- t-KNbO3(001) (space group P4mm) between TiC(001) electrodes in short circuit, 16 cation planes thick, ending in NbO2 below and KO above, rock-salt TiC strained to fit the film, abrupt single-domain model, polarized away from the top interface: RPBE on r2SCAN+rVV10 geometries (remark: not checked against measurements; the electrode is strained by up to 8.1%; sensitive to the k-mesh; carriers spilled into the film in r2SCAN+rVV10, so barriers and fields reflect a pinned band edge, not the interface) normal component of the electric field within the film (negative if directed against the polarisation) -2.0 MV/cm
- Cu atom dissolved interstitially in amorphous CaMgSi2O6, mean over the most stable site of each cell: PBEsol on r2SCAN geometries (remark: not checked against measurements; a learned potential made the glass) transition level ε(+2/+1) measured from the VBM 0.54 eV, transition level ε(+1/-1) measured from the VBM 3.28 eV
- vapor-phase InCl(NH3) splitting into neutral InCl and NH3 fragments: ωB97M-V//ωB97X-D3(BJ) (remark: not checked against measurements) bond cleavage energy at 0 K 0.43 eV
- 4-atom Sn cluster on bare Ta-terminated θ-TaN(0001), putative global minimum, unreacted with the surface: PBEsol (remark: the same calculation in r2SCAN+rVV10 missed its lab check; a larger cell may hold a lower, longer shape; the program warned about an electronic state) detachment energy of one atom to an isolated adatom 0.16 eV, per-atom atomisation energy of the adsorbed cluster into gas-phase atoms, leaving the clean slab 5.00 eV
- pristine tungsten (100) surface, one impact of a neutral 15 eV He atom, normal incidence, impact parameters 0.53 Å to top-layer W and 1.73 Å to W at depth 1.5 Å, slab at 0 K, depth measured from the topmost host atom, positive inward: r2SCAN molecular dynamics (remark: one trajectory, not a mean) potential energy gain after 0.5 fs 0.02 eV, potential energy gain after 2.9 fs 0.09 eV, potential energy gain after 5.3 fs 0.24 eV, potential energy gain after 7.8 fs 1.34 eV, potential energy gain after 10.5 fs 12.10 eV, potential energy gain after 11.5 fs 10.44 eV
- indium gallium zinc oxide (#10), substitutional Ir on the Ga site (Ir_Ga), Ga and Zn ordered in rows, charge +3, spin 1/2, about Cs symmetry, nucleus: In with 6 O at 2.15 to 2.23 Å, 4.87 Å from the atom with the most spin: r2SCAN on HSE06 geometries (remark: the isotropic part lacks core polarization) ¹¹⁵In isotropic hyperfine constant -15.0 MHz, anisotropic ¹¹⁵In hyperfine interaction constant b (A∥ = a + 2b) -0.24 MHz
- gaseous ZnCl2(thf), name: dichloro(tetrahydrofuran)zinc: ωB97X-D3(BJ) zero-point energy 3.335 eV
- AlMe2(OiPr) adsorbed on Si(100)-(2×1), with one OH and one H on each dimer, and every OH on the same side of the row, not dissociated, surface concentration 0.85E14 cm-2: rev-vdW-DF2//r2SCAN+rVV10 (remark: not checked against measurements; counts from the monomer, though the vapour can be largely dimers) Ead (negative values indicate attraction to the surface) -1.56 eV
- gas-phase reaction BMe2(NEtMe) → BMe(NEtMe) + Me: a collision-limit estimate on ωB97M(2)//PBE0-D3(BJ) (remark: not checked against measurements) log10 k∞ (s⁻¹), upper bound, 200 °C -28.6, log10 k∞ (s⁻¹), upper bound, 300 °C -20.3, log10 k∞ (s⁻¹), upper bound, 400 °C -14.5
- Si-substituted GaAs (F-43m, 3.12% Si occupancy on the As site, 6.9×10²⁰ cm⁻³), regularly spaced neutral dopants, constrained to the pristine r2SCAN cell: r²SCAN (remark: not checked against measurements) computed band gap change due to dopant-induced lattice strain alone 0.008 eV
- gaseous Ag(C2H4), name: (ethylene)silver: ωB97M-V//ωB97X-D3(BJ) Ag 5s contribution to the orbital occupied by the extra electron in the fragmented anion 99 %, root-mean-square radius of the orbital occupied by the excess electron in the dissociated anion 2.3 Å
- the gas-phase reaction AlBr3(thf) → AlBr3 + THF, thf: tetrahydrofuran: PBE0-D3(BJ) Al-O internuclear distance to the outgoing ligand in the undissociated reactant 1.889 Å, total Wiberg-Mayer bond index to the leaving ligand 0.38, relaxed force constant of the cleaved bond, before cleavage 155 N/m, Q_Bader(L), L = leaving ligand, reactant geometry 0.00 e, non-ZPE-corrected dissociation energy to fragments in their unrelaxed geometries 191 kJ mol⁻¹
- monoclinic hafnium dioxide (#14), Ag interstitial (Ag_i), charge +3, atom: O with 1 Ag at 1.97 Å and 3 Hf at 2.16 to 2.25 Å, 2.0 Å from the defect: r2SCAN ΔSCF (remark: such values missed their lab check) oxygen 1s core-electron binding energy minus its value at the same site in the defect-free lattice 1.49 eV, O 1s XPS chemical shift vs. the mean of all oxygen sites in the defect-free crystal 1.25 eV, initial-state term of ΔEB(O 1s) (defective minus perfect crystal, same site) 2.10 eV, ΔEB(O 1s) due to final-state effects (vs. the same site in the pristine host) -0.61 eV
- a-InGaZnO (In:Ga:Zn = 4:2:3), O atom (bonded to 2 In and 1 Zn; 2.83 Å from the defect) at an O vacancy holding one H (charge -1; as H on metal; the missing O was bonded to 2 In and 2 Zn; nearest metals Zn at 1.8 Å, Zn at 1.9 Å, In at 2.1 Å, In at 2.5 Å and Zn at 3.6 Å): LAK on r2SCAN geometries (remark: such values missed their lab check; a learned potential made the glass; it may ionize in a larger cell; metals trap two of the electrons, and in HSE06 such forms are almost never as stable as charge +1) ¹⁷O QCC (C_Q) -4.83 MHz
- gaseous Ru(iPrCp), name: (isopropylcyclopentadienyl)ruthenium: B2GP-PLYP-D3(BJ)//ωB97X-D3(BJ) (remark: not checked against measurements) adiabatic ionisation potential (AIP) 5.35 eV, vertical electron affinity 0.47 eV
- titanium (#194), (0001)[1-100] shear loading, all other σij = 0: r²SCAN (remark: in r2SCAN the structure is unstable, or nearly so, even before it's strained) normal strain εn across the shear plane at γ = 19.2% 0.4 %, normal strain εn across the shear plane at γ = 20.1% 0.4 %, normal strain εn across the shear plane at γ = 21% 2.0 %
- O2 on Te's site in free-standing monolayer 2H-MoTe2: HSE06 (remark: not checked against measurements) neutral defect formation energy referenced to O2 gas and solid Te -1.67 eV
- reaction SiHCl2I(g) → SiCl2I(g) + H(g): PBE0-D3(BJ)//ωB97X-D3(BJ) (remark: not checked against measurements) bond cleavage energy at 0 K 3.55 eV
- unsupported (110) nanosheet comprising 2 cationic layers of t-ZrO2 (P42/nmc), 3.6 × 3.6 × 5.2 Å cell setting, bare surfaces, lateral lattice parameters relaxed under symmetry constraints, areas from the unrelaxed slab: one-shot HSE06 on r2SCAN+rVV10 orbitals and geometries (remark: not checked against measurements) energy of the parent bulk crystal relative to the bulk monoclinic (P21/c) phase 96.6 meV per cation
- gas-phase dissociative ionization e⁻ + InBr3(SMe2) → InBr3 + Me2S⁺ + 2 e⁻: PBE0-D3(BJ)//ωB97X-D3(BJ) (remark: not checked against measurements) thermodynamic threshold (T = 0 K) 9.57 eV
- gaseous (cyclopentadienyl)tris(dimethylamido)titanium (TiCp(NMe2)3), N atom (bonded to 2 C and Ti; one of 3 alike), isolated, in vacuum: PBEsol ΔSCF on r2SCAN+rVV10 geometries N 1s core-electron binding energy (CEBE) relative to vacuum after calibration to a single measured line 403.03 eV, N 1s BE shift from N with 3 bonded H neighbors in NH3 vapor -2.49 eV
- decomposition of surface-bound OBO to surface-bound BO and oxygen adatom on Mo(110): r2SCAN+rVV10//rev-vdW-DF2 (remark: not checked against measurements) reaction energy at infinite separation of the adsorbed species -0.63 eV
- 4H-carborundum, vacancy–H defect pair (V_Si–H_i), 4H polytype, charge -1, spin 1, on the hexagonal site of Si, about C3v symmetry, nucleus: C with 3 Si at 1.83 Å, with the most spin, mean of 3 alike: HSE06 ¹³C hyperfine tensor eigenvalue with the smallest absolute value 35.6 MHz, A(¹³C) principal value (second largest in magnitude) 36.4 MHz, largest-magnitude principal value of the ¹³C hyperfine tensor 106 MHz, core-polarization correction to the ¹³C Fermi-contact hyperfine coupling -26.6 MHz
- an adlayer of tmm on Ru(10-11), 0.93 nm² cell, tmm: trimethylenemethane: RPBE//rev-vdW-DF2 (remark: a forced packing, past saturation) average formation energy per adsorbate with respect to CH4 and H2 gases, 5.4 adsorbates/nm² 5.74 eV
- rutile-structured TiO2, P42/mnm film, (001) orientation, epitaxially clamped to RuO2: r2SCAN+rVV10 (remark: not checked against measurements) computed band gap 2.25 eV
- amorphous In-Ga-Zn oxide (In:Ga:Zn = 2:1:3), In atom (neighbours O at 2.07, 2.10, 2.20, 2.26 and 2.31 Å; nearest metal Zn at 3.18 Å; 5.22 Å from the defect) at an O vacancy (charge +1; the missing O was bonded to 1 Ga and 3 Zn; nearest metals Ga at 1.8 Å, Zn at 1.9 Å, Zn at 2.4 Å, Zn at 2.4 Å and Zn at 3.3 Å): r²SCAN (remark: not checked against measurements; a learned potential made the glass; it may ionize in a larger cell; this method's Ga and In couplings were 30 to 70% too small in two measured radicals; the isotropic part lacks core polarization; this form is never the stable one in HSE06) ¹¹⁵In isotropic hyperfine coupling constant 75.6 MHz, A_min(¹¹⁵In) (hyperfine principal value of smallest magnitude) 74.4 MHz, ¹¹⁵In hyperfine coupling tensor principal component (intermediate in magnitude) 74.5 MHz, ¹¹⁵In hyperfine interaction along the principal axis of strongest coupling 77.8 MHz
- gas-phase reaction ZnCl(NiPr2) → ZnHCl + iPrN=CMe2: ωB97M(2)//PBE0-D3(BJ) (remark: not checked against measurements) enthalpy of activation at 298 K (one step) 168.7 kJ mol⁻¹
- GeH3⁺ + HfCl3 + 2e⁻ fragmentation channel of gas-phase Hf(GeH3)Cl3 under electron impact: ωB97M-V//ωB97X-D3(BJ) (remark: not checked against measurements) thermodynamic threshold (T = 0 K) 10.51 eV
- Pca2₁ HfO2 with 3.12% Mg on cation sites, compensated by vacancies on 1.56% of O sites, film orientation (001), biaxial strain 0%, one Hf31MgO63 SQS, switching path: uniform, via tetragonal: r2SCAN+rVV10 (remark: the tetragonal structure is distorted) average displacement of the anions with respect to the cations 0.541 Å, effective charge per anion over the polarization reversal path -1.95 e
- gaseous Mg(thd)2, name: bis(2,2,6,6-tetramethyl-3,5-heptanedionato)magnesium: ωB97M-V//ωB97X-D3(BJ) proportion of C 2p character in the extra electron's orbital in the optimised anion structure 70 %, proportion of O 2p character in the extra electron's orbital in the optimised anion structure 23 %, residual weight of the relaxed anion's extra-electron orbital after projecting out the occupied free-atom shells 4 %, r_rms of the extra electron's orbital in the relaxed anion 2.1 Å
- gaseous TiCl3(NSi2H6), name: trichloro(disilylamido)titanium: ωB97M-V//ωB97X-D3(BJ) proportion of Ti 3d character in the extra electron's orbital in the optimised anion structure 78 %, proportion of Cl 3p character in the extra electron's orbital in the optimised anion structure 13 %, residual weight of the relaxed anion's extra-electron orbital after projecting out the occupied free-atom shells 7 %, r_rms of the extra electron's orbital in the relaxed anion 1.3 Å
- In2O3 (cubic, Ia-3) with a substitutional Cl content of 9.5×10²⁰/cm³ (2.08% of O lattice sites), periodically doped with neutral impurities, r2SCAN cell parameters from before doping, excluding SOC: TASK on r2SCAN geometries (remark: not checked against measurements) dopant scattering strength for electrons 1.21 eV from the band edge at scattering vector 0.62 Å⁻¹, as rms matrix element times cell volume 19 eV Å³